Formula & Symmetry & System & Theory & Remark & Result \\
\hline
InP (indium(III) phosphide) & F$\bar{4}$3m, #216 & anti-phase boundary on the (110) plane, with a lateral rigid-body shift off the ideal structure, periodically repeated every 29 Å & DFT (r2SCAN) & not checked against measurements & calculated BGN 0.399 eV; ΔE$_{VBM}$ (E$_{VBM}$ minus that of the perfect crystal) 0.389 eV; ΔE$_{c}$ relative to the perfect crystal (positive = higher in energy) -0.010 eV \\
SiC (silicon carbide) & P6$_{3}$mc, #186 & (0001) 1SSF(2,4), 6H, Zhdanov sequence towards the Si face, periodic images of the fault 45 Å apart & HSE06 on r²SCAN geometries & - & calculated BGN 0.173 eV; ΔE$_{VBM}$ (E$_{VBM}$ minus that of the perfect crystal) 0.011 eV; ΔE$_{c}$ relative to the perfect crystal (positive = higher in energy) -0.162 eV; calculated reference band gap, defect-free bulk 2.913 eV \\
Ge (germanium) & Fd$\bar{3}$m, #227 & (111) CTB, ε$_{xx}$ = ε$_{yy}$ = +2% with x and y in the plane, one per 36 Å in a periodic cell & TASK on r²SCAN geometries & not checked against measurements; a shift away from the gap comes only from the repetition & calculated BGN 0.045 eV; ΔE$_{VBM}$ (E$_{VBM}$ minus that of the perfect crystal) -0.002 eV; ΔE$_{c}$ relative to the perfect crystal (positive = higher in energy) -0.047 eV \\
BAs (boron arsenide) & F$\bar{4}$3m, #216 & shifted (110) APB, repeat distance 31 Å & HSE06 on r²SCAN geometries & not checked against measurements & calculated BGN 0.147 eV; ΔE$_{VBM}$ (E$_{VBM}$ minus that of the perfect crystal) 0.105 eV; ΔE$_{c}$ relative to the perfect crystal (positive = higher in energy) -0.042 eV; calculated reference band gap, defect-free bulk 1.827 eV \\
BeO (beryllia) & P6$_{3}$mc, #186 & (0001) intrinsic stacking fault with ...ABABCBCB... stacking, repeat distance 50 Å & DFT (r2SCAN) & not checked against measurements & calculated BGN 0.019 eV; ΔE$_{VBM}$ (E$_{VBM}$ minus that of the perfect crystal) 0.006 eV; ΔE$_{c}$ relative to the perfect crystal (positive = higher in energy) -0.013 eV \\
CdSe (cadmium selenide) & P6$_{3}$mc, #186 & I3 stacking fault, also called T2, on the (0001) plane, repeat distance 57 Å & TASK on r²SCAN geometries & not checked against measurements & calculated BGN 0.019 eV; ΔE$_{VBM}$ (E$_{VBM}$ minus that of the perfect crystal) 0.005 eV; ΔE$_{c}$ relative to the perfect crystal (positive = higher in energy) -0.014 eV \\
BN (boron nitride) & P6$_{3}$mc, #186 & (0001) intrinsic stacking fault with ...ABABCBCB... stacking, repeat distance 48 Å & DFT (r2SCAN) & not checked against measurements; a shift away from the gap comes only from the repetition & calculated BGN -0.049 eV; ΔE$_{VBM}$ (E$_{VBM}$ minus that of the perfect crystal) -0.003 eV; ΔE$_{c}$ relative to the perfect crystal (positive = higher in energy) 0.046 eV \\
CdS (cadmium(II) sulfide) & F$\bar{4}$3m, #216 & intrinsic-type stacking fault on the (111) plane, repeat distance 47 Å & HSE06 on r²SCAN geometries & a shift away from the gap comes only from the repetition & calculated BGN -0.003 eV; ΔE$_{VBM}$ (E$_{VBM}$ minus that of the perfect crystal) 0.006 eV; ΔE$_{c}$ relative to the perfect crystal (positive = higher in energy) 0.010 eV \\
ZnTe (zinc telluride) & F$\bar{4}$3m, #216 & shifted (110) APB, with a lateral rigid-body shift off the ideal structure, periodically repeated every 30 Å & HSE06 on r²SCAN geometries & not checked against measurements; a shift away from the gap comes only from the repetition & calculated BGN 0.044 eV; ΔE$_{VBM}$ (E$_{VBM}$ minus that of the perfect crystal) 0.075 eV; ΔE$_{c}$ relative to the perfect crystal (positive = higher in energy) 0.031 eV \\
GaP (gallium(III) phosphide) & P6$_{3}$mc, #186 & prism-plane stacking fault with (11$\bar{2}$0) fault plane, fault vector 1/2[1$\bar{1}$01], fault spacing 31 Å & TASK on r²SCAN geometries & not checked against measurements & calculated BGN 0.146 eV; ΔE$_{VBM}$ (E$_{VBM}$ minus that of the perfect crystal) 0.056 eV; ΔE$_{c}$ relative to the perfect crystal (positive = higher in energy) -0.090 eV \\
AlSb (aluminum antimonide) & F$\bar{4}$3m, #216 & anti-phase boundary on the (110) plane, faults at 31 Å intervals, with lateral offset from the ideal structure, compressive in-plane strain of 2% along both axes & DFT (r2SCAN) & not checked against measurements & calculated BGN 0.166 eV; ΔE$_{VBM}$ (E$_{VBM}$ minus that of the perfect crystal) 0.100 eV; ΔE$_{c}$ relative to the perfect crystal (positive = higher in energy) -0.065 eV \\
CdTe (cadmium telluride) & F$\bar{4}$3m, #216 & intrinsic-type stacking fault on the (111) plane, ε$_{zz}$ = +3% (z ∥ plane normal), enthalpy at the corresponding fixed σ$_{zz}$, repeat distance 43 Å & TASK on r²SCAN geometries & not checked against measurements; a shift away from the gap comes only from the repetition & calculated BGN -0.005 eV; ΔE$_{VBM}$ (E$_{VBM}$ minus that of the perfect crystal) 0.002 eV; ΔE$_{c}$ relative to the perfect crystal (positive = higher in energy) 0.007 eV \\
InN & P63mc & inversion domain boundary of the type IDB* on (10-10), under 3% tensile strain along the plane's normal, counting the work against that constant stress, repeated every 32 Å & TASK on r²SCAN geometries & not checked against measurements; a shift away from the gap comes only from the repetition & calculated BGN -0.011 eV; ΔE$_{VBM}$ (E$_{VBM}$ minus that of the perfect crystal) 0.003 eV; ΔE$_{c}$ relative to the perfect crystal (positive = higher in energy) 0.014 eV \\